- hafnium disilicide (#63), Si-site Cl, the 4c Si site whose nearest neighbor is Si at 2.58 Å: RPBE (remark: not checked against measurements) formation energy relative to the most stable Cl site in the extreme Hf-rich limit, where a native defect has zero formation energy 0.00 eV, formation energy relative to the most stable Cl site in the extreme Si-rich limit, where a native defect has zero formation energy 0.00 eV, relative formation energy of Cl (most stable site = 0) at chemical potentials midway between the two limits 0.00 eV
- amorphous-phase InGaZnO4, O atom (bonded to 2 In, 1 Ga and 1 Zn; 3.87 Å from the defect) at an O vacancy holding one H (charge -1; as H on metal; the missing O was bonded to 2 Ga and 2 Zn; nearest metals Zn at 2.0 Å, Ga at 2.0 Å, Zn at 2.0 Å, Ga at 2.4 Å and Zn at 3.3 Å): DFT-r2SCAN (remark: not checked against measurements; a learned potential made the glass; metals trap two of the electrons, and in HSE06 such forms are almost never as stable as charge +1; without the cell's charged background, about 0.2 eV higher per unit of positive charge; with the core hole its sign may differ) initial-state chemical shift of the O 1s binding energy from its mean in the defect-free film 0.14 eV, ΔE_B(O 1s, initial state) with respect to the same site in the defect-free cell 0.03 eV
- NH2 adsorbed on Al-terminated Al3Ti(110): rev-vdW-DF2 net atoms-in-molecules (AIM) charge of the adsorbate -0.89 e, ΔΦ upon adsorption (1 adsorbate per 1.4 nm²) -0.34 eV, highest harmonic wavenumber of the adsorbate 3395 cm⁻¹
- isolated neutral F–Y atom pair, lowest electronic state found, relative to the separate atoms: scalar-relativistic MP2 (remark: not checked against measurements) interaction energy at a separation of 0.15 Å 11525.7 eV, interaction energy at a separation of 0.2 Å 6776.4 eV, interaction energy at a separation of 0.25 Å 4280.3 eV, interaction energy at a separation of 0.3 Å 2806.8 eV, interaction energy at a separation of 0.35 Å 1909.2 eV, interaction energy at a separation of 0.4 Å 1346.0 eV
- Ru (P63/mmc), free-standing 0.47 nm diameter [10-10] nanowire, 6 atoms per repeat: DFT-r2SCAN (remark: magnetic here, unlike the bulk, perhaps spuriously; another spin state competes; a lower magnetic state may have been missed) maximum atomic magnetic moment 1.08 μ_B, minimum local magnetic moment (negative if antiparallel to the largest) 0.52 μ_B, net magnetic moment per 6-atom cell (sum of atomic moments) 5.36 μ_B
- HCO adsorbed on O-precovered Mo(110) with 6.2 O atoms per nm², 1.12 nm² cell: r2SCAN+rVV10//rev-vdW-DF2 (remark: the same calculation in rev-vdW-DF2 missed its lab check on clean surfaces) ΔE_f (vs. CH4(g), H2O(g), H2(g)) 0.72 eV, adsorption energy penalty vs. the clean surface (positive = weaker binding) 0.47 eV
- gas-phase oxidative addition of NH3 to Pt(CH2CHCH2)2 to form PtH(CH2CHCH2)2(NH2): r2SCAN-D4//ωB97X-D3(BJ) (remark: the same calculation in ωB97M-V missed its lab check on transition metals' reaction enthalpies) enthalpy change of the reaction at 298 K 106.1 kJ mol⁻¹
- gaseous CrO2Cl⁻, triplet, anion of: chlorodioxochromium: ωB97X-D3(BJ) center–ligand internuclear distance R(Cr–O) 1.602 Å, internuclear separation R(Cr–Cl) 2.271 Å, bond angle ∠(Cl–Cr–O) 117 degrees, ∠O–Cr–O 126 degrees